Simulation summary

USeO5 in P2_1/m, no. 11, 2D form, 1-layer slab; rVV10; electron affinity: 5.29 eV
Zr2TiSe6 in P-31m, sheet, 1 layer; rVV10; ionization energy: 5.55 eV
intermetallic Mg2RhIn3 in Pmma, no. 51, Va_Mg^× defect (10-fold site), 24-atom host supercell; PBEsol; density of states within about 0.4 eV of the Fermi level: 0.416 states/eV per atom
CsKMg2SbAs in Imm2, no. 44; LDA; mean electron effective mass: 0.12 m_e
PtGeS2Se in C2/m; PBEsol (remark: doubtful: it includes the strain energy of another functional's geometry); formation energy: -0.31 eV/atom
HfZrNb2Si2 (hafnium zirconium niobium silicide) in I4mm, no. 107; PBEsol; formation energy: -0.78 eV/atom
B2 NiAl in Pm-3m, no. 221, Cr_Ni defect, 12.5% Cr substitution; PBEsol; lattice constant a: 2.874 Å; mean distance from the doped site to its 8 nearest neighbours: 2.498 Å; change in volume per atom: 1.170 %
Sr2ZnPAs in P21/m, (100) surface, 14.1 Å film; r2SCAN+rVV10; electron affinity: 2.36 eV
Ti3MoC4 in R-3m, neutral C vacancy (next to 6 Ti), 32-atom cell; r2SCAN; mean outward shift of the defect site's first shell of neighbours: 0.082 Å; largest shift of a host atom: 0.099 Å
PbCd2SeTe2 in Cm, (010) surface, 11.3 Å film; PBEsol; electron affinity: 3.61 eV
Ta3CrC4 (tantalum chromium carbide) in P4/mmm, no. 123; HSE03; density of states within about 0.4 eV of the Fermi level: 0.256 states/eV per atom; spin polarisation near the Fermi level: 17.19 %; largest spin moment on one atom: 2.477 μB
Zn3Al2Te6 (zinc aluminum telluride) in R3, no. 146, Va_Al^× defect (site 2 of 2), 33-atom host supercell; DD-RSH-CAM; calculated widest gap near the Fermi level: 1.836 eV; calculated gap between filled and empty levels: 0.000 eV; net spin moment of the cell: 1 μB; largest spin moment on one atom: 0.157 μB
ZrTeS4, Zr_Te^× defect in a sheet, 36-atom host supercell; r2SCAN; height between the outermost atoms: 2.942 Å; mean outward shift of the defect site's first shell of neighbours: -0.063 Å; largest shift of a host atom: 0.076 Å
Li2O (lithium oxide) in P4_2/mnm, no. 136, (001) facet, slab thickness = 10.7 Å; PBEsol; ionization energy: 4.86 eV
intermetallic Ca2Pd3Au in R-3m, no. 166, Ca_Au^× defect, 24-atom host supercell; LDA; density of states within about 0.4 eV of the Fermi level: 0.424 states/eV per atom
CrIr in P-6m2, (11-20) surface, 6.6 Å film; r2SCAN (remark: doubtful: the cells may be in different spin or electronic states, so their differences needn't come from the stated change); mean distance to the nearest neighbour: 2.420 Å; distance between the film's outermost nuclei: 5.206 Å; shortest distance between two atoms: 2.304 Å
(11-20) Pb4GeTe5 surface in R-3m, no. 166, slab thickness = 6.7 Å; HLE16; ionization energy: 5.12 eV
Ag2CdGeS4 in Pmn21, Ga substituting for Ag, 1 in 8; HSE06 (remark: doubtful: it includes the strain energy of another functional's geometry); substitution energy: 0.75 eV
Ba2Bi2O7 (barium bismuth oxide) in Imma, no. 74, Cs_Ba defect (site 2 of 2), on 1 of 8 sublattice sites; HSE06; calculated widest gap near the Fermi level: 1.528 eV; calculated gap between filled and empty levels: 0.000 eV
intermetallic Ru2CoCuAl4, film with its surfaces parallel to the (110) planes, approximately 8 Å thick; HSE06; net magnetic moment: 0.13 μB/atom
(101) intermetallic ZrCd surface in P4/nmm, no. 129, slab thickness = 8.7 Å; LDA; work function: 3.94 eV
Mg6In2N (magnesium indium nitride) in Fm-3m, no. 225, (111) facet, slab thickness = 20.4 Å; optB86b-vdW; density of states within about 0.2 eV of the Fermi level: 0.416 states/eV per atom
intermetallic Zr3Sn in Pm-3m, no. 221; r2SCAN; density of states within about 0.4 eV of the Fermi level: 1.130 states/eV per atom; shear modulus (Hill average): 42.01 GPa; Young's modulus (Hill average): 111.2 GPa; elastic constant C11: 127.5 GPa; elastic constant C12: 93.84 GPa; elastic constant C44: 76.10 GPa
Lu2TaNbO8 (lutetium tantalum niobium oxide) in P2, no. 3; PBEsol; calculated band gap: 3.53 eV
intermetallic Y5Ag in P4/mmm, no. 123; r2SCAN; density of states within about 0.2 eV of the Fermi level: 1.512 states/eV per atom
Si3CGe2 in Cm, no. 8, Va_Si^× defect (site 2 of 3), 36-atom simulation cell, with respect to the elemental phases; HSE06 (remark: doubtful: it includes the strain energy of another functional's geometry); formation energy: 3.30 eV
(100) AuAg2SiSe4 surface in I-42m, no. 121, slab thickness = 8.7 Å; HSE06; density of states within about 0.2 eV of the Fermi level: 0.255 states/eV per atom
Co2Ni in I4/mmm, (110) surface, 5.2 Å film; PBEsol; mean distance to the nearest neighbour: 2.404 Å; distance between the film's outermost nuclei: 3.389 Å; shortest distance between two atoms: 2.397 Å
Ti3Nb13 in Amm2, Mo substituting for Ti (next to 12 Nb and 2 Ti), 1 in 6; SOGGA; density of states within about 0.4 eV of the Fermi level: 1.454 states/eV per atom
ZrTeSe4 in C2/m, no. 12, 2D form, 1-layer slab; MACE-MPA-0+D3(BJ) (machine-learned potential); formation energy: -0.55 eV/atom
(101) intermetallic NbSn2 surface in I4/mcm, no. 140, slab thickness = 6.5 Å; r2SCAN (remark: doubtful: the cells may differ in a second way, such as a distortion that only some of them made, so their differences needn't come from the stated change); density of states within about 0.2 eV of the Fermi level: 0.675 states/eV per atom
CsKAs2F8 in C2, no. 5; revTPSS; mean electron effective mass: 1.60 m_e